DFT results

r2SCAN run on non-crystalline InGaZnO₄, O atom (bonded to 2 In and 2 Zn; 2.66 Å from the defect) at interstitial H (charge +1; as a hydroxyl; nearest metals Ga at 2.5 Å, Zn at 2.5 Å, Zn at 2.5 Å, Zn at 2.6 Å and Ga at 3.0 Å) (remark: such values missed their lab check; a learned potential made the glass; the sign means little, as η is near 1) finished: quadrupole coupling C_Q of ¹⁷O = 3.27 MHz, field-gradient asymmetry η = 0.99